Task: estimate the r²SCAN fit to orders result for Li₂Sc₃Cr₃O₆(CO₃)₄ (P1̄) (transition: Néel).
Answer: T_N^MF (total-energy mapping) 559 K, paramagnetic Curie temperature θp by total-energy mapping of magnetic orders -902 K, spin-wave bandwidth (total-energy mapping method) 105 meV and spin-wave velocity (total-energy mapping) 7.7 km s⁻¹

Q: What does r²SCAN give for Al₂RhO₅ (C2/c)?
A: The density is 5.36 g/cm³, the energy above the convex hull of competing phases is 16 meV atom⁻¹, the cohesion energy is 5.76 eV/atom and the D(EF) is 0.15 per eV per atom.

Q: What does r²SCAN+DMFT at 600 K with a fixed double counting give for Co3Ni (Pm-3m) (double counting: fixed, bands: r2scan, kelvin: 600)?
A: The smaller of the magnetic-ion shares of the valence and conduction band edge states in DMFT, taken as 0 when no gap exists or a wide band sets it is 0.00 %.

Task: estimate the the RPA on a reaction (on r²SCAN's orbitals) result for HgP₂ (P6₃/mmc).
Answer: RPA-calculated energy liberated on incorporation of O₂ 5.85 eV per molecule